Compound & Space group & Case & Functional & Remark & Ionization potential [eV] & experiment \\
\hline
AlAsBiGa & R3m, No. 160 & (11$\bar{2}$0) surface plane, 8.4 Å film & PBE+D4 & - & 4.53 & - \\
MoSSe & P$\bar{3}$m1, No. 164 & 2D form, 5 layers & HSE06@PBE & doubtful & 4.73 & - \\
GaN (gallium nitride) & - & thin (10$\bar{1}$0)-oriented layer, about 14 Å thick, with In for the outermost Ga & PBEsol & - & 4.81 & - \\
BiBr$_3$ (bismuth bromide) & C2/m, No. 12 & 2D form, 1 layer & r2SCAN+D3(BJ) & - & 7.47 & - \\
SnO$_2$ (tin dioxide) & - & In$_\text{Sn}$ in a sheet, 25% In & HSE06 & - & 8.83 & - \\
TiO$_2$ (titanium dioxide) & P6$_2$22, No. 180 & (11$\bar{2}$0) surface plane, 9.5 Å film & HSE06 & - & 8.26 & TiO2 (phase not stated): ionisation energy = 7.3 eV \\
ZrO$_2$ (zirconium dioxide) & P4$_2$/nmc, No. 137 & (100) surface plane, 9.1 Å film & PBEsol & - & 5.12 & - \\
wurtzite AlN & P63mc & (10-10) surface, 13.5 Å film & PBE0@PBE & - & 7.00 & AlN (P63mc): ionisation energy = 9.5 eV (air-exposed epitaxial film, unchanged after sputter and anneal, synchrotron ARUPS) \\